A neutral Al_Hf center in Hf2Zr2Al3 (space group Cmmm, orthorhombic) (28-site supercell) was studied in vdW-DF3-opt1, where its electronic density of states near the Fermi level (within about 0.4 eV) equals 0.629 states/eV per atom.
Mg5Zn4Al4 (space group I4/m, tetragonal) was studied in DFT-PBEsol, where its electronic density of states near the Fermi level (within about 0.4 eV) equals 0.374 states/eV per atom.